Calculated properties

At the r2SCAN level, CdHPO3 (cadmium phosphite) [R-3, No. 148] shows a stiffness coefficient c11 of 99.5 GPa, a stiffness coefficient c12 of 52.9 GPa, a stiffness coefficient c13 of 51.2 GPa, a stiffness coefficient c33 of 97.2 GPa, a stiffness coefficient c44 of 28.5 GPa and a stiffness coefficient c14 of -8.9 GPa.

At the r2SCAN level, Li3Ta12O31 [Pm, No. 6] shows a mean Bader atomic volume of lithium of 3.5 Å^3, a mean Bader atomic volume of tantalum of 9.9 Å^3 and a mean Bader atomic volume of oxygen of 14.7 Å^3.

According to r2SCAN+rVV10, Rb6BrCl2F3 [C2/m] has a calculated minimum direct band gap of 4.93 eV.

At the r2SCAN+rVV10 level, Ca2PtAl [R3m] shows a L* (CIELAB colour) of 80, an a* of 6, a b* (CIELAB color) of 4 and a CIELAB chroma C* of 7.

At the r2SCAN+rVV10 level, Cs2CaCl4 [I4/mmm, No. 139] shows a 5p orbital population per Cs atom (occupied states) of 6.0, an occupied Cs 5p band center relative to the valence band maximum of -5.87 eV, a 3p orbital population per Cl atom (occupied states) of 5.8 and an occupied Cl 3p band center relative to the valence band maximum of -0.79 eV.

According to r2SCAN+U+rVV10 shifted to the HSE06 gap, K2CaVCl6 [Fm-3m] has an absorption threshold for vertical transitions at α = 10 μm⁻¹ of 5.36 eV, a linear absorption coefficient (direct transitions, 589 nm) of 0.00 per μm and an ideal solar cell efficiency η (thickness L = 0.5 μm, direct absorption) of 0.0 %.

At the r2SCAN level, CuGeAsSe [R3m, No. 160] (remark: metallic, and in good metals electrons carry most of the heat) shows a B/G of 2.22, a longitudinal sound velocity vL of 4.51 km s⁻¹, a vt of 2.39 km s⁻¹, a Debye sound velocity vD of 2.67 km s⁻¹, a Debye temperature θD of 285 K and a theoretical minimum κL of 0.66 W/mK.

At the r2SCAN+rVV10 level, CsZrSe2F [P21/m, No. 11] shows a hole effective mass along the b axis of 0.18 m_e and a c-axis hole effective mass of 3.2 m_e.

According to r2SCAN, ScIr2Ga [Fm-3m, No. 225] has a 4p orbital population per Ga atom (occupied states) of 2.4 and an occupied Ga 4p band center relative to the Fermi level of -4.59 eV.

At the r2SCAN level, LaRuGa6 [P4/mmm, No. 123] (remark: metallic, and in good metals electrons carry most of the heat) shows a B/G of 2.45, a longitudinal sound velocity vL of 4.42 km s⁻¹, a vt of 2.27 km s⁻¹, a Debye sound velocity vD of 2.54 km s⁻¹, a Debye temperature θD of 285 K and a theoretical minimum κL of 0.70 W/mK.

According to r2SCAN, La6Mg2N [Fm-3m] has a shortest La–N distance of 2.49 angstrom and a shortest La–Mg distance of 3.69 angstrom.

At the r2SCAN+U shifted to the HSE06 gap level, Ni(SO4)2 [R3, No. 146] shows a n∞ of 1.88, an electronic dielectric constant of 3.53, a RI at 589 nm of 1.84, a long-wavelength refractive-index anisotropy of 0.034, a birefringence (λ = 589 nm) of 0.044 and an absorption threshold for vertical transitions at α = 1 μm⁻¹ of 1.65 eV.

According to r2SCAN + SOC, Ca2LaTaO6 [R-3, No. 148] has a spin-splitting energy ΔE (VB) of 0.00 meV, a spin-splitting coefficient αVB of 0.00 eV Å, a spin-orbit-induced spin splitting in the conduction band of 0.00 meV and a CB spin-splitting coefficient α of 0.00 eV Å.

At the r2SCAN+U+rVV10 level, K4W2OCl10 [I4/mmm] shows a m*_DOS (electrons) of 8.7 m_e, an effective DOS Nc (T = 300 K) of 6.4e+20 cm⁻³, an energy offset of the next same-spin conduction band of 0.00 eV, an effective hole mass of 1.4 m_e, a valence band DOS mass of 2.7 m_e and a valence band effective density of states Nv at 300 K of 1.1e+20 cm⁻³.

According to r2SCAN, CsNbN2 [Fd-3m, No. 227] has a B/G of 3.07, a longitudinal sound velocity vL of 5.56 km s⁻¹, a vt of 2.65 km s⁻¹, a Debye sound velocity vD of 2.98 km s⁻¹, a Debye temperature θD of 317 K and a theoretical minimum κL of 0.77 W/mK.

According to r2SCAN, V8MoRu2 [C2/m, No. 12] has a shortest V–Ru distance of 2.54 angstrom, a minimum V–V interatomic distance of 2.56 angstrom and a shortest V–Mo distance of 2.58 angstrom.

According to r2SCAN, Co2ZnGe2 [Pmma] has a plasma frequency of 3.20 eV, an rms band velocity at the Fermi level of 4.02 ×10⁵ m/s, a ρ0λ product of 20.7 ×10⁻¹⁶ Ω m², a smallest principal plasma frequency of 2.65 eV, a maximum Drude plasma frequency of 4.03 eV and a resistivity–mean free path product along the best axis of 14.5 ×10⁻¹⁶ Ω m².

At the r2SCAN level, Li8As2Se [Immm, No. 71] shows a Vzz at the As nucleus of -3.31 ×10²¹ V/m², an asymmetry parameter η of the As EFG tensor of 0.56, an As NQCC (absolute value) of 24.9 MHz, a highest nuclear quadrupole resonance frequency of arsenic of 13.1 MHz, a Vzz at the Se nucleus of 4.78 ×10²¹ V/m² and an asymmetry parameter η of the Se EFG tensor of 0.85.

At the r2SCAN level, Ba2Au2Sn3 [Cmcm, No. 63] shows a calculated VBM–CBM gap of 0.00 eV.

According to r2SCAN+U, Ac5W2O12 [P1, No. 1] has a 2p orbital population per O atom (occupied states) of 4.7 and an occupied O 2p band center relative to the valence band maximum of -3.74 eV.

At the r2SCAN+rVV10 shifted to the HSE06 gap level, Cs3KAu6S5 [P31m, No. 157] shows a n∞ of 2.20, an electronic dielectric constant of 4.83, a RI at 589 nm of 2.31, a long-wavelength refractive-index anisotropy of 0.198, a birefringence (λ = 589 nm) of 0.237 and an Abbe number Vd of 14.

At the r2SCAN level, Ti2AuSn [I4/mmm, No. 139] shows a ratio of absorption cross-section to particle volume for a small sphere suspended in water at wavelengths of 400 to 700 nm of 15 μm²/μm³ and a ratio of absorption cross-section to particle volume for a small sphere suspended in water at wavelengths of 700 to 1350 nm of 4.2 μm²/μm³.

At the HSE06 level, Ca2GaAlO5 [Ima2, No. 46] shows a calculated minimum direct band gap of 4.48 eV and a calculated electronic band gap Eg with SOC included of 4.48 eV.

According to r2SCAN, Pd6Au5In [Immm] has an atomic volume of 16.4 A^3/atom.